Computed values

formula	symmetry	system	theory	remark	result
InGaAlN3	P3m1, #156	-	DFT (LDA)	-	lowest optical phonon at the zone centre (negative if imaginary) 89.95 cm⁻¹
Ag2Sn3	P-3m1, #164	-	DFT-r2SCAN	-	density of states within about 0.2 eV of the Fermi level 0.420 states/eV per atom
TaNbCN	Pmm2, #25	-	SevenNet-0 (machine-learned potential)	-	bulk modulus 283 GPa
half-Heusler LiZnP	-	lattice fixed to that of LiZnAs	MACE-MPA-0 (machine-learned potential)	-	shear modulus (Hill average) 30.28 GPa; Young's modulus (Hill average) 71.93 GPa; elastic constant C11 83.24 GPa; elastic constant C12 15.92 GPa; elastic constant C44 28.22 GPa; Poisson's ratio (Hill average) 0.188
SnGeSb8Te14	P2/m, #10	-	DFT-HSE06	doubtful: the step to a band edge, which was taken from another method's bands, may not hold here	calculated smallest direct gap 0.208 eV
TaWSe4	Pmmn	-	PBE+D3(BJ)	-	calculated band gap 0.00 eV
CdZnSeTe	P3m1, #156	-	MACE-MPA-0 (machine-learned potential)	without LO-TO splitting	highest zone-center phonon 182 cm⁻¹
AsNbO4	P-4m2, #115	lattice fixed to that of SbNbO4	DFT-PBEsol	-	density of states within about 0.2 eV of the Fermi level 0.057 states/eV per atom
Ta2Nb4AsP5	Cm, #8	under uniaxial strain of +1% in the [001] direction	PET-MAD-S 1.6 (machine-learned potential)	-	volume 16.2 Å³ per atom
MnFeNi6	Pmm2	-	MEAM (force field)	-	lowest optical phonon at the zone centre (negative if imaginary) 140.5 cm⁻¹
IrPtSi2	Pmn21, #31	-	r2SCAN+rVV10	-	density of states within about 0.2 eV of the Fermi level 0.122 states/eV per atom
ScInN2	R-3m, #166	under uniaxial strain of +1.6% in the [0001] direction	DFT-PBEsol	-	volume 12.0 Å³ per atom
Ga2TeSe	R3m, #160	-	DFT (LDA)	-	volume 26.2 Å³ per atom
CuCo3	P-6m2, #187	at a pressure of 20 GPa	PET-OMat-S (machine-learned potential)	-	volume 9.8 Å³ per atom
wurtzite ZnO	P63mc, #186	under uniaxial strain of -0.8% in the [1-100] direction	MACE-MPA-0 (machine-learned potential)	-	lowest optical phonon at the zone centre (negative if imaginary) 92.49 cm⁻¹
InGa3Al2As6	P3m1, #156	biaxial ε_∥ = +0.5%, (11-20) plane	PET-OMAD-S (machine-learned potential)	-	volume 23.8 Å³ per atom